DFT results

detailed balance with unit sticking on optB88-vdW//rev-vdW-DF2 predicts that CH3I on Si-terminated HfSi(210) (b < c < a setting) (remark: the same calculation in rev-vdW-DF2 missed its lab check on binding energies) has a lg(k_des/s⁻¹) at T = 200 °C of 5.0, a lg(k_des/s⁻¹) at T = 300 °C of 6.7 and a lg(k_des/s⁻¹) at T = 400 °C of 7.9.